First-principles data

When an O atom (neighbours Ga at 1.82 Å (which has 3 O), Zn at 1.86 Å (3 O), In at 2.26 Å (5 O); 2.61 Å from the defect) at an O vacancy (charge +1; the missing O was bonded to 2 Ga and 2 Zn; nearest metals Ga at 1.7 Å, Ga at 1.9 Å, Zn at 2.5 Å, Zn at 3.3 Å and Zn at 3.7 Å) in amorphous InGaZnO4 of low density (5.24 g/cm³) is calculated with r²SCAN (remark: not checked against measurements; a learned potential made the glass; this form is never the stable one in HSE06), the contact hyperfine parameter for O-17 is -35.1 MHz, the oxygen-17 principal hyperfine parameter A of smallest magnitude is -23.5 MHz, the intermediate-magnitude principal value of the ¹⁷O hyperfine tensor is -23.8 MHz and the largest-magnitude principal component of the oxygen-17 hyperfine interaction is -57.9 MHz.